Calculated properties

Compound; Symmetry; System; Functional; (001) out-of-plane strain [%]
TaNb3C2N2; I4/mmm; -1.5% biaxial strain in the (001) plane; r2SCAN meta-GGA; 0.609